{"formula": "Rh5NbGe", "sg": "No. 123", "xc": "r²SCAN", "cell volume per atom [A^3/atom]": 15}
{"formula": "BiAs3", "sg": "No. 166", "xc": "r2SCAN+rVV10", "cell volume per atom [A^3/atom]": 26}
{"formula": "InYLa", "sg": "No. 107", "xc": "r²SCAN", "cell volume per atom [A^3/atom]": 32}
{"formula": "Ni2SrP4", "sg": "No. 139", "xc": "r²SCAN", "cell volume per atom [A^3/atom]": 17}
{"formula": "SnIn3K3Br8", "sg": "No. 166", "xc": "r2SCAN+rVV10", "cell volume per atom [A^3/atom]": 37}
{"formula": "ordered Sn0.25Ge0.5Si0.25", "sg": "No. 122", "xc": "r²SCAN", "cell volume per atom [A^3/atom]": 25}
{"formula": "Tc3Nb2Ta", "sg": "No. 123", "xc": "r²SCAN", "cell volume per atom [A^3/atom]": 16}
{"formula": "PbMo3O14P2", "sg": "No. 11", "xc": "r2SCAN+U", "cell volume per atom [A^3/atom]": 13}
{"formula": "Np2BiTl3S6", "sg": "No. 12", "xc": "r2SCAN+rVV10", "cell volume per atom [A^3/atom]": 27}
{"formula": "C18H14Cl2OTi", "sg": "No. 2", "xc": "r2SCAN+rVV10", "cell volume per atom [A^3/atom]": 11}
{"formula": "GaIr2", "sg": "No. 36", "xc": "r²SCAN", "cell volume per atom [A^3/atom]": 14}
{"formula": "CrCu2Br6", "sg": "No. 15", "xc": "r2SCAN+U+rVV10", "cell volume per atom [A^3/atom]": 26}
{"formula": "CdYCsTe3", "sg": "No. 63", "xc": "r2SCAN+rVV10", "cell volume per atom [A^3/atom]": 37}
{"formula": "MnCu2Cs3Cl8", "sg": "No. 11", "xc": "r2SCAN+U+rVV10", "cell volume per atom [A^3/atom]": 29}
{"formula": "ScGeTe3", "sg": "No. 11", "xc": "r2SCAN+rVV10", "cell volume per atom [A^3/atom]": 30}
{"formula": "CrB-type RuTh", "xc": "r²SCAN", "cell volume per atom [A^3/atom]": 22}
{"formula": "Sn2CuNiLa", "sg": "No. 129", "xc": "r²SCAN", "cell volume per atom [A^3/atom]": 21}
{"formula": "Zr2PdAu", "sg": "P4/mmm", "xc": "r²SCAN", "cell volume per atom [A^3/atom]": 19}
{"formula": "Mg5La4Sr", "sg": "No. 123", "xc": "r²SCAN", "cell volume per atom [A^3/atom]": 33}
{"formula": "ZnInBrCl2", "sg": "P21/m", "xc": "r2SCAN+rVV10", "cell volume per atom [A^3/atom]": 27}
{"formula": "Al2(HPO3)3·4H2O", "sg": "No. 4", "xc": "r²SCAN", "cell volume per atom [A^3/atom]": 10}
{"formula": "SrReF6", "sg": "R-3", "xc": "r²SCAN", "cell volume per atom [A^3/atom]": 17}
{"formula": "AlLiCs2Br6", "sg": "No. 225", "xc": "r2SCAN+rVV10", "cell volume per atom [A^3/atom]": 30}
{"formula": "PaBa2Sb3", "sg": "No. 12", "xc": "r2SCAN+rVV10", "cell volume per atom [A^3/atom]": 38}